Simulation summary

At the GGA-PBEsol level, a sheet of Mn2VSbSe5 shows a mean distance to the nearest neighbour of 2.620 Å, a height between the outermost atoms of 12.49 Å, a lattice constant a of 3.770 Å and a mean distance from the Se site to its first shell of neighbours of 2.686 Å.